Computed values

formula; space group; system; theory; result
CoRh2Se4; C2/m; +5.4% shear strain between [001] and [010]; DFT-PBEsol; "mean distance to the nearest neighbour 2.413 Å; shortest distance from Rh to its first shell of neighbours 2.417 Å; longest distance from Rh to its first shell of neighbours 2.739 Å"
Ru3Ag2NiAl2; P4/mmm; -; DFT-PBEsol; net moment 0.24 μB per atom
B5P2Bi2Sb; R3m; -3.6% biaxial strain in the (11-20) plane; r2SCAN+D3(BJ); volume 15.3 Å³ per atom
Al6Ti; C2/m, monoclinic; -; PET-OMAD-S (machine-learned potential); "shear modulus (Hill average) 32.52 GPa; Young's modulus (Hill average) 86.78 GPa; Poisson's ratio (Hill average) 0.334; longitudinal speed of sound in a polycrystal 6.510 km/s; transverse speed of sound in a polycrystal 3.248 km/s; elastic Debye temperature 429.3 K"
In2MgS4; R-3m, rhombohedral; -; r2SCAN+D3(BJ); calculated band gap 1.54 eV
C40 TiSi2; P6222; +2% biaxial strain in the (10-10) plane, other dimensions held; DFT-r2SCAN; "density of states within about 0.2 eV of the Fermi level 0.384 states/eV per atom; energy relative to the unstrained cell 13.74 meV/atom; mean in-plane stress, positive in tension 7.565 GPa"
B3 BeTe; -; under uniaxial strain of -2.4% in the [110] direction; GAM; volume 23.2 Å³ per atom
C6CuF5; Cmcm, orthorhombic; -; HSE06+D3; volume 12.7 Å³ per atom
S2Se4SnTa2; P3m1, trigonal; -; r2SCAN+D3(BJ); volume 23.0 Å³ per atom
Pb3SSn3Te5; Cm, monoclinic; -; DFT-HSE06; calculated smallest direct gap 0.610 eV
MnZn13; C2/m, monoclinic; -; PBEsol+SOC; "density of states within about 0.4 eV of the Fermi level 0.291 states/eV per atom; largest spin moment on one atom 1.444 μB; largest orbital moment on one atom, in size 0.006 μB"
Pb2ZrSnO6; Pmm2; -1% biaxial strain in the (001) plane; WC; calculated band gap 2.53 eV